Calculated properties

When Ag2TeO3 (space group P21/c) is calculated with HSEsol, the theoretical least direct gap is 3.31 eV, the theoretical band gap with spin-orbit coupling is 3.11 eV, the density is 7.24 g/cm³ and the energy above competing phases is 64 meV/atom.
When Mg2InSbN4 (space group #7) is calculated with hybrid DFT (HSE06), the theoretical least direct gap is 2.37 eV.
We ran hybrid DFT (HSE06) on AgZnInTe3 (space group C2221) and found that its theoretical least direct gap is 1.27 eV and its theoretical band gap with spin-orbit coupling is 1.01 eV.
When iridarsenite (IrAs2) is calculated with hybrid DFT (HSE06), the theoretical least direct gap is 1.59 eV and the theoretical band gap with spin-orbit coupling is 1.30 eV. When it is measured, the optical gap is 1.0 eV (298 K, approximate).
When Sc3VO6 (space group #148) is calculated with r2SCAN+U, the theoretical least direct gap is 1.41 eV.
We ran hybrid DFT (HSE06) on Ga2Ti2O7 (space group #14) and found that its theoretical least direct gap is 5.08 eV and its theoretical band gap with spin-orbit coupling is 5.03 eV.
We ran hybrid DFT (HSE06) on Mn3WO6 (space group #148) and found that its theoretical least direct gap is 2.68 eV and its theoretical band gap with spin-orbit coupling is 2.61 eV.
We ran PBE0 on Ti3GeO8 (space group #10) and found that its theoretical least direct gap is 4.02 eV, its density is 4.74 g/cm³ and its energy above competing phases is 27 meV/atom.
We ran hybrid DFT (HSE06) on MgZrN2 (space group P63/mmc) and found that its theoretical least direct gap is 2.07 eV and its theoretical band gap with spin-orbit coupling is 1.09 eV.
We ran hybrid DFT (HSE06) on Sc2CF2 (space group #164) and found that its theoretical least direct gap is 2.38 eV.
When La2(CN2)3 (space group #12) is calculated with hybrid DFT (HSE06), the theoretical least direct gap is 3.84 eV and the theoretical band gap with spin-orbit coupling is 3.80 eV.
When RbNa2NbO4 (space group #121) is calculated with hybrid DFT (HSE06), the theoretical least direct gap is 5.86 eV.
When Ge2BP (space group I-42d) is calculated with hybrid DFT (HSE06), the theoretical least direct gap is 1.14 eV and the theoretical band gap with spin-orbit coupling is 0.97 eV.
We ran hybrid DFT (HSE06) on MnBO3 (space group C2/c) and found that its theoretical least direct gap is 2.69 eV.
We ran hybrid DFT (HSE06) on ordered Mg0.5Cd0.5SiAs2 (space group #82) and found that its theoretical least direct gap is 1.87 eV.
We ran hybrid DFT (HSE06) on Sr2Al2O5 (space group #46) and found that its theoretical least direct gap is 4.70 eV, its density is 4.61 g/cm³ and its energy above competing phases is 70 meV/atom.
We ran hybrid DFT (HSE06) on KMgP3O9 (space group #188) and found that its theoretical least direct gap is 7.23 eV.
When Sr2HgS3 (space group #43) is calculated with DFT (r2SCAN), the theoretical least direct gap is 1.70 eV.
We ran vdW-DF-cx on SiS2 (space group #186) and found that its theoretical least direct gap is 1.78 eV.
When ordered Mg0.75Hg0.25Te (space group #215) is calculated with hybrid DFT (HSE06), the theoretical least direct gap is 1.98 eV and the theoretical band gap with spin-orbit coupling is 1.70 eV.
When ordered Cd0.2Zn0.8Se0.8S0.2 (space group #44) is calculated with hybrid DFT (HSE06), the theoretical least direct gap is 2.24 eV, the theoretical band gap with spin-orbit coupling is 2.12 eV, the density is 5.08 g/cm³ and the energy above competing phases is 13 meV/atom.
When ScTeSe (space group #2) is calculated with hybrid DFT (HSE06), the theoretical least direct gap is 0.58 eV.
We ran hybrid DFT (HSE06) on CeSn3O8 (space group #71) and found that its theoretical least direct gap is 3.34 eV, its theoretical band gap with spin-orbit coupling is 3.34 eV, its density is 6.69 g/cm³ and its energy above competing phases is 101 meV/atom.
When WSb3C8N8H20F24 (space group #1) is calculated with hybrid DFT (HSE06), the theoretical least direct gap is 2.22 eV.